Simulation summary

Crystal & Space group & System & Method & Result \\
\hline
rock-salt InAs & - & Mn$_{\mathrm{In}}$, on 1 of 16 sublattice sites & DFT (r2SCAN) & lattice constant a 5.659 Å; mean distance from the doped site to its 6 nearest neighbours 2.638 Å; change in volume per atom -1.300 % \\
tetragonal SrCuGaN & P4/nmm & - & DFT (r2SCAN) & lattice constant a 3.786 Å; lattice constant c 9.573 Å \\
orthorhombic Nb$_{3}$N & Pnma & Zr$_{\mathrm{Nb}}$ (14-fold site), on 1 of 24 sublattice sites & DFT (r2SCAN) & lattice constant a 5.530 Å; lattice constant b 8.047 Å; lattice constant c 5.474 Å; mean distance from the doped site to its 2 nearest neighbours 2.231 Å; change in volume per atom 0.674 % \\
triclinic Y$_{6}$CoI$_{10}$ & P$\bar{1}$ & - & DFT (r2SCAN) & lattice constant a 7.669 Å; lattice constant b 9.563 Å; lattice constant c 9.637 Å \\
Sr2Au4Ge3As & C222 & - & DFT (r2SCAN) & lattice constant a 6.379 Å; lattice constant b 6.397 Å; lattice constant c 10.64 Å \\
triclinic Cd$_{6}$HgTe$_{7}$ & P1 & S$_{\mathrm{Te}}$ (site 1 of 7), on 1 of 14 sublattice sites & DFT (r2SCAN) & lattice constant a 4.609 Å; lattice constant b 7.971 Å; lattice constant c 13.79 Å; mean distance from the doped site to its 4 nearest neighbours 2.593 Å; change in volume per atom -2.294 % \\
RhNi2Zn3 & P4/mmm & Pt substituting for Ni, 1 in 8 & DFT (r2SCAN) & lattice constant a 2.939 Å; lattice constant c 8.606 Å; mean distance from the doped site to its 14 nearest neighbours 2.715 Å; change in volume per atom 1.922 % \\
ZnTe & F-43m & V substituting for Zn, 6.25% V & DFT (r2SCAN) & lattice constant a 6.128 Å; mean distance from the doped site to its 4 nearest neighbours 2.706 Å; change in volume per atom 0.677 % \\